Re-doped 2H-MoTe2 (P63/mmc, 12.5% of Mo sites substituted, 1.6×10²¹ cm⁻³), bulk, neutral dopants in a periodic supercell, pristine r2SCAN+rVV10 lattice constants, C2v site symmetry, SOC neglected
functional: HSE06 on r²SCAN+rVV10 geometries
remark: not checked against measurements; another form is close in energy, and other methods may prefer it
energy of the K conduction valley above the CBM, undoped host: 0.175 eV
energy of the K valence-band valley below the valence-band maximum in the undoped host: 0.054 eV
change on doping in the depth of the valence valley at K below the valence band edge: -0.073 eV

2H-MoTe2 (P63/mmc) substitutionally doped with rhenium to 4.1×10²⁰ cm⁻³ (3.12% of the molybdenum sites), bulk, neutral dopants in a periodic supercell, pristine r2SCAN+rVV10 lattice constants, C2v site symmetry, SOC neglected
functional: TASK on r²SCAN+rVV10 geometries
remark: not checked against measurements; another form is close in energy, and other methods may prefer it
energy of the K conduction valley above the CBM, undoped host: 0.027 eV
doping-induced change in the separation of the K conduction valley from the CB minimum: 0.011 eV
energy of the K valence-band valley below the valence-band maximum in the undoped host: 0.038 eV
change on doping in the depth of the valence valley at K below the valence band edge: -0.005 eV